DFT results

formula & symmetry & case & method & remark & log10 of the vacancy-to-host-atom ratio at which half of the bromine is trapped at 100 °C & log10 of the vacancy-to-host-atom ratio at which half of the bromine is trapped at 400 °C & log10 of the vacancy-to-host-atom ratio at which half of the bromine is trapped at 800 °C \\
\hline
PtAl$_2$ & Fm$\bar{3}$m & Br at a vacancy trap on the Al sublattice & r²SCAN+rVV10 on rescaled r²SCAN geometries & not checked against measurements; the lowest interstitial has a host atom off its site, which may take a high barrier to reach; in the undisturbed crystal it would dissolve less, bind to vacancies much more strongly and perhaps move faster & -13.0 & -6.9 & -4.2 \\
Al & Fm$\bar{3}$m & vacancy-trapped bromine & PBEsol on rescaled r²SCAN geometries & not checked against measurements; the small cell strains the interstitial, raising its energy & -43.8 & -24.6 & -15.8 \\